Computed values

Formula; Space group; Case; Functional; Atomic volume [Å3/atom]
Mg2SSe; P-4m2; -1.2% uniaxial strain along [001]; DFT-PBEsol; 24
CaCdGe; P4/nmm, no. 129; -; DFT-PBEsol; 23
Cd3HgS4; R3m; -; DFT (LDA); 24
ordered InAs₀.₈Sb₀.₂; R3m, no. 160; pressurized to 2 GPa; DFT-PBEsol; 28